{"compound": "tetragonal SiO2", "space_group": "I-42d", "system": "temperature: 600", "method": "Boltzmann equation in PET-MAD, on a structure that the potential relaxed and DFT didn't", "relative coherence contribution to the lattice thermal conductivity at 600 K (BTE, machine-learned potential) [%]": 12.00, "relative contribution of four-phonon processes to the scattering of heat-carrying modes at 600 K, from the Boltzmann transport equation with a machine-learned potential [%]": 32.0, "Λ50 at 600 K (phonon BTE, MLIP) [nm]": 5.0, "MLIP lattice thermal conductivity in the a direction at 600 K from the phonon BTE [W/m·K]": 6.87, "lattice thermal conductivity along the b axis at 600 K from the Boltzmann transport equation with a machine-learning potential [W/m·K]": 6.87, "lattice thermal conductivity κL in the c direction at 600 K from the phonon BTE with a machine learning interatomic potential [W/m·K]": 5.54}